α-alumina, Au(Al), μ_tot(q = -1) = 1 μB, μ_tot(q = -2) = 0 μB by r2SCAN + one-dimensional multiphonon theory with HSE06 coupling (remark: the carrier changes its orbital on the way; such values missed their lab check badly, and real capture can be far faster) => electron capture cross section by direct multiphonon emission at 300 K for the defect in charge state -1 3.7e-23 cm²
polar orthorhombic hafnium oxide (No. 29), In(Hf), μ_tot(q = +1) = 2 μB, μ_tot(q = 0) = 1 μB by r2SCAN + one-dimensional multiphonon theory with HSE06 coupling (remark: the same atoms are lower as another defect; one charge would lose its carrier to a band; from an extrapolated curve; such values missed their lab check badly, and real capture can be far faster) => direct multiphonon-emission cross section for valence-band hole capture at 300 K, q = 0 4.6e-18 cm²
4H-silicon carbide, (N(C)–O(C)) defect complex, at two h-type C lattice sites, spin moment 1 μB in the +2 charge state and 0 μB in the +1 charge state, the +1 state being metastable rather than the lowest-energy form by HISS + one-dimensional multiphonon theory with HSE06 coupling (remark: the pair isn't bound at some charges; such values missed their lab check badly, and real capture can be far faster) => direct multiphonon-emission cross section for valence-band hole capture at 300 K, q = +1 5e-20 cm²
wurtzite aluminum nitride (No. 186), (V(Al)–V(N)) defect complex, net magnetization 1 μB (q = +1), 0 μB (q = 0), metastable geometry for q = 0 by r2SCAN + one-dimensional multiphonon theory with HSE06 coupling (remark: from an extrapolated curve; such values missed their lab check badly, and real capture can be far faster) => direct multiphonon-emission cross section for valence-band hole capture at 300 K, q = 0 7.9e-18 cm²
wurtzite GaN (P63mc), Fe on Ga's site next to interstitial F, net spin 4 μB at charge 0 and 5 μB at charge -1 by r2SCAN + one-dimensional multiphonon theory with HSE06 coupling (remark: the same atoms are lower as another defect; other routes probably dominate; such values missed their lab check badly, and real capture can be far faster) => electron capture cross section by direct multiphonon emission at 300 K for the defect in charge state 0 2.6e-17 cm²
rutile titanium dioxide, Ir(Ti), μ_tot(q = +1) = 2 μB, μ_tot(q = 0) = 1 μB by HSE06 + one-dimensional multiphonon theory (remark: depends on the cell's size; the host also self-traps holes; depends on where the coupling is taken; such values missed their lab check badly, and real capture can be far faster) => direct multiphonon-emission cross section for valence-band hole capture at 300 K, q = 0 5e-17 cm², direct multiphonon-emission cross section for valence-band hole capture at 150 K, q = 0 2.7e-17 cm², direct multiphonon-emission cross section for valence-band hole capture at 450 K, q = 0 9.8e-17 cm², direct multiphonon hole capture coefficient at 300 K for the defect in charge state 0 3.6e-10 cm³/s, apparent activation energy Eσ for hole capture at charge 0, from the cross-section near 300 K 0.04 eV